First-principles data

| compound | case | functional | nearest surface Ni distance from adsorbate Al [Å] | shortest bond from adsorbate Al to surface Al [Å] | nearest surface Al distance from adsorbate O [Å] | nearest surface Ni distance from adsorbate H [Å] | maximum C-C bond length within the adsorbate [Å] | d(Al–O) in the adsorbate [Å] |
|---|---|---|---|---|---|---|---|---|
| AlH2(dmap) adsorbed on Al/Ni-terminated NiAl(110) | dmap: 1-dimethylamino-2-propoxide | rev-vdW-DF2 | 2.40 | 2.84 | 1.93 | 1.56 | 1.53 | 1.84 |